With r2SCAN, we obtain for Ni2Rh2GeSi (space group Pmc21) a unscreened plasma energy of free electrons of 2.60 eV, a least unscreened plasma energy over polarisations of 2.33 eV, a lowest plasmon of 21.58 eV, a sunlight absorbed by an opaque piece of 47 %, a daylight through a 10 nm film of 26 % and a width of hyperbolic range of 0.00 eV.
With r2SCAN, we obtain for orthorhombic Sn2Ti5As2 (space group Cmce) a unscreened plasma energy of free electrons of 1.76 eV, a least unscreened plasma energy over polarisations of 1.69 eV, a lowest plasmon of 17.85 eV, a sunlight absorbed by an opaque piece of 47 %, a daylight through a 10 nm film of 29 % and a width of hyperbolic range of 0.00 eV.
With r2SCAN, we obtain for tetragonal Pd4LaAs2 (space group P42/mnm) a unscreened plasma energy of free electrons of 3.61 eV, a least unscreened plasma energy over polarisations of 2.94 eV, a lowest plasmon of 13.43 eV, a plasmonic quality −ε1/ε2 at 633 nm of 0.16, a sunlight absorbed by an opaque piece of 44 % and a daylight through a 10 nm film of 30 %.
With r2SCAN, we obtain for Rh2Te (space group P-62m) a unscreened plasma energy of free electrons of 2.43 eV, a lowest plasmon of 21.56 eV, a sunlight absorbed by an opaque piece of 45 %, a daylight through a 10 nm film of 22 %, a width of hyperbolic range of 0.00 eV and a mean interband ε2 from 800 to 2500 nm of 31.
With r2SCAN, we obtain for CaRh2Sn (space group Fm-3m) a unscreened plasma energy of free electrons of 3.44 eV, a lowest plasmon of 13.43 eV, a sunlight absorbed by an opaque piece of 45 %, a daylight through a 10 nm film of 28 % and a mean interband ε2 from 800 to 2500 nm of 35.
Calculations on rhombohedral Zn2PdSr (space group R3m) with r2SCAN yield a unscreened plasma energy of free electrons of 5.67 eV, a least unscreened plasma energy over polarisations of 3.32 eV, a lowest plasmon of 6.84 eV, a plasmonic quality −ε1/ε2 at 633 nm of 1.8, a sunlight absorbed by an opaque piece of 29 % and a daylight through a 10 nm film of 55 %.
With r2SCAN, we obtain for orthorhombic RuNb2Zr (space group Immm) a unscreened plasma energy of free electrons of 5.67 eV, a least unscreened plasma energy over polarisations of 4.60 eV, a lowest plasmon of 10.67 eV, a plasmonic quality −ε1/ε2 at 633 nm of 0.01, a sunlight absorbed by an opaque piece of 37 % and a daylight through a 10 nm film of 13 %.
With r2SCAN, we obtain for tetragonal CuMgSi2As4 (space group I-4) a unscreened plasma energy of free electrons of 2.54 eV, a lowest plasmon of 16.72 eV, a sunlight absorbed by an opaque piece of 67 %, a daylight through a 10 nm film of 60 %, a width of hyperbolic range of 0.00 eV and a mean interband ε2 from 800 to 2500 nm of 7.4.
Calculations on orthorhombic La3PS2 (space group Immm) with r²SCAN+rVV10 yield a unscreened plasma energy of free electrons of 4.83 eV, a least unscreened plasma energy over polarisations of 4.61 eV, a lowest plasmon of 1.80 eV, a width of clear window above plasmon of 0.20 eV, a sunlight absorbed by an opaque piece of 49 % and a daylight through a 10 nm film of 80 %.
With r2SCAN, we obtain for tetragonal ZnCo4Ge6 (space group I-42m) a unscreened plasma energy of free electrons of 2.91 eV, a least unscreened plasma energy over polarisations of 1.87 eV, a lowest plasmon of 18.75 eV, a sunlight absorbed by an opaque piece of 52 %, a daylight through a 10 nm film of 23 % and a width of hyperbolic range of 0.00 eV.
With r2SCAN, we obtain for monoclinic PtPdIr (space group C2/m) a unscreened plasma energy of free electrons of 5.60 eV, a least unscreened plasma energy over polarisations of 4.44 eV, a plasmonic quality −ε1/ε2 at 633 nm of 0.98, a sunlight absorbed by an opaque piece of 20 %, a daylight through a 10 nm film of 12 % and a width of hyperbolic range of 0.00 eV.
Calculations on tetragonal Ga2IrNiCa (space group I-4m2) with r2SCAN yield a unscreened plasma energy of free electrons of 4.51 eV, a least unscreened plasma energy over polarisations of 4.27 eV, a lowest plasmon of 13.94 eV, a plasmonic quality −ε1/ε2 at 633 nm of 0.19, a sunlight absorbed by an opaque piece of 41 % and a daylight through a 10 nm film of 27 %.